DFT results

Q: What does vdW-DF give for Mg₂Zn₄Se₅Te (space group P3m1)?
A: The electron effective mass is 0.13 m0.

Task: estimate the DFT (LDA) result for NaK3Br4 (space group Cmmm).
Answer: electron effective mass 0.34 m0